DFT results

interface of InAs with AlAsSb (50% Sb), pseudomorphic on InAs(001) by HSE06 with spin–orbit coupling => CBM of the second layer relative to the first layer 1.07 eV, VBM of the first layer relative to the second layer -0.0134 eV, calculated Eg(first layer) 0.300 eV, calculated Eg(second layer) 1.35 eV
interface of InGaAs (50% In) with AlAsSb (62.5% Sb), pseudomorphic on InP(001) by HSE06 with spin–orbit coupling => CBM of the second layer relative to the first layer 0.878 eV, VBM of the first layer relative to the second layer -0.116 eV, calculated Eg(first layer) 0.652 eV, calculated Eg(second layer) 1.41 eV
interface of Ge with SiGe (68.75% Ge), pseudomorphic on Si0.125Ge0.875(001) by HSE06 with spin–orbit coupling => CBM of the second layer relative to the first layer -0.127 eV, VBM of the first layer relative to the second layer 0.248 eV, calculated Eg(first layer) 0.707 eV, calculated Eg(second layer) 0.827 eV
interface of SiGe (43.75% Ge) with SiGe (6.25% Ge), pseudomorphic on Si0.75Ge0.25(001) by HSE06 with spin–orbit coupling => CBM of the second layer relative to the first layer -0.261 eV, VBM of the first layer relative to the second layer 0.303 eV, calculated Eg(first layer) 0.936 eV, calculated Eg(second layer) 0.978 eV
interface of In0.375Ga0.625As0.9375Sb0.0625 with AlGaAs (50% Al), pseudomorphic on GaAs(001) by HSE06 with spin–orbit coupling => CBM of the second layer relative to the first layer 0.710 eV, VBM of the first layer relative to the second layer 0.546 eV, calculated Eg(first layer) 0.699 eV, calculated Eg(second layer) 1.96 eV
interface of Al0.125Ga0.875As0.375Sb0.625 with GeSn (12.5% Sn), pseudomorphic on ZnS0.4Te0.6(110) by HSE06 with spin–orbit coupling (remark: this method failed a lab check: barrier for electrons) => CBM of the second layer relative to the first layer -0.533 eV
interface of ZnCdSe (31.25% Zn) with Zn0.25Cd0.125Mg0.625Se, pseudomorphic on InP(001) by HSE06 with spin–orbit coupling => CBM of the second layer relative to the first layer 0.729 eV, VBM of the first layer relative to the second layer 0.532 eV, calculated Eg(first layer) 1.56 eV, calculated Eg(second layer) 2.82 eV
interface of CdSe with MgSeTe (37.5% Te), pseudomorphic on GaSb(110) by HSE06 with spin–orbit coupling => CBM of the second layer relative to the first layer 1.32 eV, VBM of the first layer relative to the second layer 0.136 eV, calculated Eg(first layer) 1.39 eV, calculated Eg(second layer) 2.84 eV
interface of InAlAs (81.25% In) with In0.0625Al0.625Ga0.3125As0.1875Sb0.8125, pseudomorphic on In0.875Al0.125As(001) by HSE06 with spin–orbit coupling => CBM of the second layer relative to the first layer 1.11 eV, VBM of the first layer relative to the second layer -0.421 eV, calculated Eg(first layer) 0.676 eV, calculated Eg(second layer) 1.37 eV
interface of In0.375Ga0.625As0.9375Sb0.0625 with AlGaAs (43.75% Al), pseudomorphic on GaAs(001) by HSE06 with spin–orbit coupling => CBM of the second layer relative to the first layer 0.700 eV, VBM of the first layer relative to the second layer 0.516 eV, calculated Eg(first layer) 0.699 eV, calculated Eg(second layer) 1.92 eV
interface of InGaAs (50% In) with GaAsSb (93.75% Sb), pseudomorphic on InP(001) by HSE06 with spin–orbit coupling => CBM of the second layer relative to the first layer 0.808 eV, VBM of the first layer relative to the second layer -0.772 eV, calculated Eg(first layer) 0.652 eV, calculated Eg(second layer) 0.688 eV
GaAs0.0625Sb0.9375/AlAs on In0.96Ga0.04P(110) by HSE06 with spin–orbit coupling => CBM of the second layer relative to the first layer 0.0743 eV, VBM of the first layer relative to the second layer 1.36 eV, calculated Eg(first layer) 0.390 eV, calculated Eg(second layer) 1.82 eV
interface of InGaAs (25% In) with In0.25Al0.4375Ga0.3125As, pseudomorphic on In0.25Ga0.75As(001) by HSE06 with spin–orbit coupling => CBM of the second layer relative to the first layer 0.423 eV, VBM of the first layer relative to the second layer 0.248 eV, calculated Eg(first layer) 0.883 eV, calculated Eg(second layer) 1.55 eV
In0.875Ga0.125As/In0.25Al0.75As0.6875Sb0.3125 on GaSb(001) by HSE06 with spin–orbit coupling => CBM of the second layer relative to the first layer 1.01 eV, VBM of the first layer relative to the second layer 0.000731 eV, calculated Eg(first layer) 0.218 eV, calculated Eg(second layer) 1.23 eV
In0.5Al0.3125Ga0.1875As/In0.5Ga0.5As0.5Sb0.5 on InP(001) by HSE06 with spin–orbit coupling => CBM of the second layer relative to the first layer 0.0240 eV, VBM of the first layer relative to the second layer -0.729 eV, calculated Eg(first layer) 1.11 eV, calculated Eg(second layer) 0.409 eV
interface of SiGe (71.875% Ge) with Si, pseudomorphic on Si0.5Ge0.5(001) by HSE06 with spin–orbit coupling => CBM of the second layer relative to the first layer -0.572 eV, VBM of the first layer relative to the second layer 0.495 eV, calculated Eg(first layer) 0.870 eV, calculated Eg(second layer) 0.793 eV
interface of SiGe (90.625% Ge) with SiGe (56.25% Ge), pseudomorphic on Si0.375Ge0.625(001) by HSE06 with spin–orbit coupling => CBM of the second layer relative to the first layer -0.213 eV, VBM of the first layer relative to the second layer 0.340 eV, calculated Eg(first layer) 0.802 eV, calculated Eg(second layer) 0.929 eV
In0.9375Ga0.0625As/In0.25Al0.75As0.25Sb0.75 on In0.625Al0.375As(001) by HSE06 with spin–orbit coupling => CBM of the second layer relative to the first layer 1.18 eV, VBM of the first layer relative to the second layer -0.296 eV, calculated Eg(first layer) 0.341 eV, calculated Eg(second layer) 1.23 eV
Si0.75Ge0.125Sn0.125/Si on Si(001) by HSE06 with spin–orbit coupling => CBM of the second layer relative to the first layer -0.00400 eV, VBM of the first layer relative to the second layer 0.597 eV, calculated Eg(first layer) 0.530 eV, calculated Eg(second layer) 1.12 eV
interface of SiGe (78.125% Ge) with Si, pseudomorphic on Si(001) by HSE06 with spin–orbit coupling => CBM of the second layer relative to the first layer -0.287 eV, VBM of the first layer relative to the second layer 0.820 eV, calculated Eg(first layer) 0.590 eV, calculated Eg(second layer) 1.12 eV
Si0.03125Ge0.96875/Si0.375Ge0.625 on Si0.25Ge0.75(001) by HSE06 with spin–orbit coupling => CBM of the second layer relative to the first layer -0.176 eV, VBM of the first layer relative to the second layer 0.305 eV, calculated Eg(first layer) 0.739 eV, calculated Eg(second layer) 0.869 eV
interface of InAs with AlAsSb (75% Sb), pseudomorphic on AlSb(001) by HSE06 with spin–orbit coupling => CBM of the second layer relative to the first layer 1.21 eV, VBM of the first layer relative to the second layer -0.0823 eV, calculated Eg(first layer) 0.175 eV, calculated Eg(second layer) 1.30 eV
interface of In0.125Ga0.875As0.125Sb0.875 with InAlSb (31.25% In), pseudomorphic on GaSb(001) by HSE06 with spin–orbit coupling => CBM of the second layer relative to the first layer 0.660 eV, VBM of the first layer relative to the second layer 0.156 eV, calculated Eg(first layer) 0.404 eV, calculated Eg(second layer) 1.22 eV
interface of In0.375Ga0.625As0.375Sb0.625 with InAlSb (25% In), pseudomorphic on GaSb(001) by HSE06 with spin–orbit coupling => CBM of the second layer relative to the first layer 0.902 eV, VBM of the first layer relative to the second layer 0.0759 eV, calculated Eg(first layer) 0.284 eV, calculated Eg(second layer) 1.26 eV